Calculated properties

According to r2SCAN, NdAuSn intermetallic (P6_3/mmc) has a states at the Fermi level per eV per atom of its element (Nd 5d) of 0.72, a states at the Fermi level per eV per atom of its element (Au 5d) of 0.067, a states at the Fermi level per eV per atom of its element (Sn 5s) of 0.010 and a states at the Fermi level per eV per atom of its element (Sn 5p) of 0.13.